Calculated properties

When a surface Hf atom (bonded to 6 O; 2.3 Å below the adsorbate-free surface's top heavy atom) beside intact adsorbed hexafluoroacetylacetone (enol) on hydroxylated m-HfO2(-111) surface with terminal OH, bridging OH and H2O coverages of 2.3, 2.3 and 2.3 nm⁻² (surface coverage 0.76 nm⁻²) is calculated with r²SCAN ΔSCF on r²SCAN+rVV10 geometries (remark: its lab check passed, but had no case like this; at best metastable, as a reacted form is lower; a bond of the surface opens; less sure for a transition metal in a compound), the core-level Hf 4f7/2 binding-energy shift (relative to the substrate's own line) is 0.07 eV, the initial-state part of the Hf 4f7/2 shift (relative to the substrate's own line) is 0.00 eV and the final-state (screening) part of the Hf 4f7/2 shift (relative to the substrate's own line) is 0.07 eV.